Computed values

With HSE06, we obtain for Bi8In4CrNb3O28 (P1) a calculated electronic band gap of 2.12 eV. With HSE06, we obtain for BaWO₄ (P2₁/c, #14) a magnetization M of 0.00 μB/atom. With r2SCAN+rVV10, we obtain for Ca₃Bi₂O(150) (Cmcm, #63) a γ_surf of 0.63 J/m2. With HSE06, we obtain for Sr₃Fe₂TeO₉ (P3̄m1, #164) a calculated electronic band gap of 4.03 eV. Calculations on Ga2ZrO5 (Cmcm) with r²SCAN yield a heat of formation of -2.61 eV per atom. Calculations on Y₃HfIr₄ (P4/mmm, #123) (compare: mixture) with LDA against the same mixture relaxed again yield an E(compound) − E(competing-phase mixture) in DFT-LDA of 4 meV/atom. With r2SCAN+U, we obtain for ZrV3O9 (Cc) a volume per atom of 13.8 Å3/atom. Calculations on Ge₃Te₄ (R3̄m, #166) with r2SCAN+rVV10 yield a volumetric mass density of 6.32 g/cm³, an energy relative to the most stable decomposition products of 29 meV/atom, a cohesive energy of the solid of 3.18 eV per atom and a density of states at the Fermi level of 0.62 per eV per atom. Calculations on CaRuB (P4/nmm, #129) with r2SCAN+rVV10 yield a G of 29 GPa and a modulus of elasticity of 72 GPa. Calculations on Mg₃₁GaGe₁₆ (I4̄3m, #217) with B3LYP yield a volume per atom of 22.0 Å3/atom. Calculations on TiCo₆Ge₆ (P6/mmm, #191) with r²SCAN (remark: the magnetic order is undecided) yield a magnetization M of 0.00 μB/atom. With r²SCAN, we obtain for the (101) surface of BaCaSi (Pnma) an ionization potential of 2.34 eV. Calculations on LaSbS₃ (P2₁2₁2₁, #19) with r²SCAN yield a volume per atom of 24.6 Å3/atom. Calculations on B2 OsSi(100) with r²SCAN yield a workfunction of 4.61 eV. Calculations on In₄As₃N (P4̄3m, #215) with r²SCAN yield a G of 29 GPa and a modulus of elasticity of 77 GPa. Calculations on D03 TaW₃(211) with r²SCAN yield a γ_surf of 3.67 J/m2. With r2SCAN+rVV10, we obtain for GdThTe₆ (Amm2, #38) an exfoliation energy of 23.6 meV/Å². Calculations on B2 PdIn with r²SCAN yield a K0 of 134 GPa. Calculations on the (11-20) surface of Sr2Pt7Al12 (P-6) (slab: large) with r²SCAN yield a ΔE_C* (r2SCAN) of 3.065 eV. With HSEsol, we obtain for BaMg₃Cd₈Te₁₂ (P1, #1) a magnetization M of 0.00 μB/atom. Calculations on P₄Se₄(101̄) (P2₁/c, #14) with r2SCAN+rVV10 yield a γ_surf of 0.20 J/m2. With r2SCAN+rVV10, we obtain for Al₂Se₃ (P3̄m1, #164) a K0 of 40 GPa. With r2SCAN, against HSE06's band edges, we obtain for Oᵢ in Ca₁₁Al₁₄O₃₂ (C2, #5) an EC − ED of 4.30 eV, an acceptor level above the VBM of 2.59 eV and a depth of the defect's deepest level from the nearer band edge of 2.30 eV. Calculations on Ag6InSb (Pmm2) with r²SCAN yield a magnetization M of 0.00 μB/atom. Calculations on full-Heusler Co₂MnGe(110) (slab: large) with r²SCAN yield a ΔE_O* (r2SCAN) of -0.84 eV. Calculations on LaIr₃Ge₂ (P6/mmm, #191) with r²SCAN yield a magnetization M of 0.00 μB/atom. With r²SCAN, we obtain for Hg6Cd (P4/mmm) a volume per atom of 27.1 Å3/atom. Calculations on geikielite (MgTiO3) (R-3) (ion: O, by: vacancy, directions: 1) with r2SCAN (on a learned potential's structures, which DFT didn't relax again where its forces were small, with any size correction from that potential's own relaxations) yield an O vacancy migration barrier along the lowest-energy path of 0.79 eV. Calculations on Fe₃Co₄Ge(100) (P4/mmm, #123) with r²SCAN yield a γ_surf of 2.33 J/m2. Calculations on PrSF (P4/nmm, #129) with a fit to the RPA's screening (on r2SCAN's bands) yield an inverse screening length of 1.34 Å⁻¹. With r²SCAN, we obtain for BaAg₂GeS₄ (I222, #23) a magnetization M of 0.00 μB/atom. With r²SCAN, we obtain for LiTaO₂ (P6₃/mmc, #194) a volume per atom of 9.5 Å3/atom.